Computed values

Task: estimate the r²SCAN result for lithium triniobate in Cm, no. 8 (remark: signs depend on the cell's orientation).
Answer: nonlinear optical coefficient d11 4.17 pm/V, nonlinear optical coefficient d12 3.23 pm/V, nonlinear optical coefficient d33 1.65 pm/V, nonlinear optical coefficient d32 -1.36 pm/V, nonlinear optical coefficient d31 1.05 pm/V and nonlinear optical coefficient d13 0.40 pm/V